Simulation summary

At the DFT (r2SCAN) level, SrY2Ge2 (P4/mbm) shows an interband ε2 (3 eV) of 13 and an interband ε2 (5 eV) of 7.5.
According to DFT (r2SCAN), Ti4C2SbAs (P-6m2) has an interband ε2 (0.5 eV) of 63, an interband ε2 (0.75 eV) of 52, an interband ε2 (1 eV) of 39, an interband ε2 (1.25 eV) of 34, an interband ε2 (1.5 eV) of 23 and an interband ε2 (2 eV) of 18.
At the DFT (r2SCAN) level, BaAg2As2 (I4/mmm) shows an interband ε2 (3 eV) of 11 and an interband ε2 (5 eV) of 8.6.
At the DFT (r2SCAN) level, BaLa5S8 (I-4) shows an interband ε2 (3 eV) of 1.6 and an interband ε2 (5 eV) of 8.5.
At the DFT (r2SCAN) level, ZrPd9Ga2 (P4/mmm, #123) shows an interband ε2 (3 eV) of 13 and an interband ε2 (5 eV) of 6.9.
At the DFT (r2SCAN) level, Ca2Ir2Al (Immm, #71) shows an interband ε2 (0.5 eV) of 29, an interband ε2 (0.75 eV) of 21, an interband ε2 (1 eV) of 16, an interband ε2 (1.25 eV) of 20, an interband ε2 (1.5 eV) of 12 and an interband ε2 (2 eV) of 14.
At the DFT (r2SCAN) level, Y3PdPt2Sn3 (P-62m, #189) shows an interband ε2 (0.5 eV) of 9.9, an interband ε2 (0.75 eV) of 14, an interband ε2 (1 eV) of 33, an interband ε2 (1.25 eV) of 28, an interband ε2 (1.5 eV) of 29 and an interband ε2 (2 eV) of 24.
At the DFT (r2SCAN) level, La2TiRh4As3 (P-4m2, #115) shows an interband ε2 (0.5 eV) of 45, an interband ε2 (0.75 eV) of 26, an interband ε2 (1 eV) of 20, an interband ε2 (1.25 eV) of 20, an interband ε2 (1.5 eV) of 17 and an interband ε2 (2 eV) of 17.
According to DFT (r2SCAN), Y4SnC2S (P-6m2, #187) has an interband ε2 (0.5 eV) of 0.68, an interband ε2 (0.75 eV) of 0.31, an interband ε2 (1 eV) of 5.2, an interband ε2 (1.25 eV) of 11, an interband ε2 (1.5 eV) of 17 and an interband ε2 (2 eV) of 9.0.
According to DFT (r2SCAN), Y2GaSi2 (P4/mbm, #127) has an interband ε2 (3 eV) of 19 and an interband ε2 (5 eV) of 8.2.
According to DFT (r2SCAN), LiNbOsAl (F-43m, #216) has an interband ε2 (3 eV) of 13 and an interband ε2 (5 eV) of 13.
At the DFT (r2SCAN) level, La3Y4S8 (C2/m, #12) shows an interband ε2 (3 eV) of 0.99 and an interband ε2 (5 eV) of 4.1.
At the DFT (r2SCAN) level, Ca2YSnN (P4/mmm, #123) shows an interband ε2 (0.5 eV) of 7.9, an interband ε2 (0.75 eV) of 9.4, an interband ε2 (1 eV) of 9.9, an interband ε2 (1.25 eV) of 9.5, an interband ε2 (1.5 eV) of 9.0 and an interband ε2 (2 eV) of 9.4.
According to DFT (r2SCAN), Mg2Rh5GaB2 (P4/mbm) has an interband ε2 (3 eV) of 10 and an interband ε2 (5 eV) of 7.4.
At the DFT (r2SCAN) level, Ti4ZnAlN2 (P-6m2, #187) shows an interband ε2 (3 eV) of 14 and an interband ε2 (5 eV) of 11.
According to DFT (r2SCAN), La4AuGa12 (Im-3m) has an interband ε2 (3 eV) of 13 and an interband ε2 (5 eV) of 7.9.
According to DFT (r2SCAN), CaPd3Al2 (P6/mmm) has an interband ε2 (3 eV) of 4.3 and an interband ε2 (5 eV) of 4.9.
At the DFT (r2SCAN) level, NiSiAsP2 (Cm, #8) shows an interband ε2 (3 eV) of 17 and an interband ε2 (5 eV) of 14.
At the DFT (r2SCAN) level, IrInGa (Pnma, #62) shows an interband ε2 (0.5 eV) of 28, an interband ε2 (0.75 eV) of 23, an interband ε2 (1 eV) of 25, an interband ε2 (1.25 eV) of 19, an interband ε2 (1.5 eV) of 18 and an interband ε2 (2 eV) of 16.
According to DFT (r2SCAN), Mg8Pd2Pt (C2/m) has an interband ε2 (0.5 eV) of 97, an interband ε2 (0.75 eV) of 57, an interband ε2 (1 eV) of 37, an interband ε2 (1.25 eV) of 21, an interband ε2 (1.5 eV) of 15 and an interband ε2 (2 eV) of 10.
At the r²SCAN+rVV10 level, CsTlSb (P-1) shows an interband ε2 (0.5 eV) of 2.9, an interband ε2 (0.75 eV) of 6.8, an interband ε2 (1 eV) of 11, an interband ε2 (1.25 eV) of 7.7, an interband ε2 (1.5 eV) of 5.4 and an interband ε2 (2 eV) of 5.4.
At the DFT (r2SCAN) level, LaNiAg (Cmcm, #63) shows an interband ε2 (0.5 eV) of 37, an interband ε2 (0.75 eV) of 41, an interband ε2 (1 eV) of 31, an interband ε2 (1.25 eV) of 28, an interband ε2 (1.5 eV) of 25 and an interband ε2 (2 eV) of 16.
At the DFT (r2SCAN) level, YZr3Ir2 (Pmc21) shows an interband ε2 (3 eV) of 14 and an interband ε2 (5 eV) of 12.
According to DFT (r2SCAN), Ba4Pd3In (Pmm2) has an interband ε2 (0.5 eV) of 41, an interband ε2 (0.75 eV) of 26, an interband ε2 (1 eV) of 17, an interband ε2 (1.25 eV) of 16, an interband ε2 (1.5 eV) of 13 and an interband ε2 (2 eV) of 11.
At the r²SCAN+rVV10 level, Cu3HfTe4 (P-43m, #215) shows an interband ε2 (3 eV) of 12 and an interband ε2 (5 eV) of 7.4.
According to DFT (r2SCAN), Zr5SiSb3 (P63/mcm) has an interband ε2 (3 eV) of 14 and an interband ε2 (5 eV) of 12.
According to DFT (r2SCAN), Rh5GeB2 (Immm) has an interband ε2 (0.5 eV) of 77, an interband ε2 (0.75 eV) of 58, an interband ε2 (1 eV) of 48, an interband ε2 (1.25 eV) of 38, an interband ε2 (1.5 eV) of 37 and an interband ε2 (2 eV) of 27.
According to DFT (r2SCAN), CaPd6Au6 (Immm, #71) has an interband ε2 (0.5 eV) of 89, an interband ε2 (0.75 eV) of 45, an interband ε2 (1 eV) of 27, an interband ε2 (1.25 eV) of 21, an interband ε2 (1.5 eV) of 17 and an interband ε2 (2 eV) of 15.
According to DFT (r2SCAN), NiCu2Au4 (I4/mmm, #139) has an interband ε2 (3 eV) of 9.2 and an interband ε2 (5 eV) of 5.3.
According to r²SCAN+rVV10, Hg2TeS (I-42d, #122) has an interband ε2 (3 eV) of 7.1 and an interband ε2 (5 eV) of 9.5.
At the DFT (r2SCAN) level, HfAu8 (I4/mmm) shows an interband ε2 (3 eV) of 15 and an interband ε2 (5 eV) of 7.3.
According to DFT (r2SCAN), NbV2W2 (R-3m, #166) has an interband ε2 (3 eV) of 18 and an interband ε2 (5 eV) of 19.